DFT (PBEsol) predicts that the (001) surface plane of wolframite-type InVO4 (P2/c) (7.4 Å film) has an IP of 6.44 eV.
rev-vdW-DF2 gives a sheet of SnSe2 an IP of 6.22 eV.